Crystal	Space group	System	Functional	Remark	Result
Mg2Pt3As	R-3m	-	PBEsol	-	elastic stiffness coefficient c33 283.5 GPa; elastic stiffness coefficient c44 39.05 GPa; ν_H 0.325; longitudinal wave speed c_L in a polycrystal 4.468 km/s; polycrystalline shear wave velocity 2.275 km/s; Debye temperature Θ_D from the average sound velocity 297.5 K
Rb2BiSbO4	C2	-	HSE06	-	theoretical lowest direct bandgap 3.010 eV
LiKO	R3m	-	TASK	-	electron band mass 0.60 m_0
Cd3Sc3Sb3SeS2	Cm	-	LDA	doubtful	orientationally averaged effective hole mass (harmonic average) 1.147 m_0
Y2CN2O2	P-3m1	+2.25% shear strain between [11-20] and [1-100]	SevenNet-l3i5 (machine-learned potential)	-	ΔE vs. the undeformed cell 1.015 meV atom⁻¹; stress in shear 1.012 GPa
V5Ge	Cmmm	-	HSE06	-	atomic volume 13 Å^3/atom
AuGaS2	R-3m	-	r²SCAN	without LO-TO splitting	highest Γ-point phonon frequency 443 cm^-1
LaMg2Si2	I4/mmm	-	HSE06	-	theoretical band gap E_g 0.0 eV
Al4RhNi	I422	-	PBEsol	-	electron-phonon resistivity at 300 K 16 uOhm cm
Ga6PAs4Sb	P3m1	-	PBEsol	-	ΔE_f -0.3 eV per atom
quaternary Heusler CrFeCoGe	-	-	r²SCAN	-	atomic volume 11 Å^3/atom
Li5PTe	P4/mmm	-	SCAN	-	atomic volume 17 Å^3/atom
BaCaPd	P21/m	-	LDA	-	average DOS within approximately ±0.2 eV of the Fermi level 0.482 states/eV per atom
Ni2Ag3	R-3m	-	rVV10	-	average DOS within approximately ±0.2 eV of the Fermi level 0.821 states/eV per atom; DOS spin polarization near E_F -32.69 %
Nb4V2CN5	P3m1	-	PBEsol+DMFT	-	maximum PM-phase persistent d-shell moment 0.174 μ_B; maximum equal-time d-shell moment 1.715 μ_B; ratio of the quasiparticle effective mass to the band mass 1.197
ZnInGaSe3Te	P1	-	r²SCAN	-	electron band mass 0.16 m_0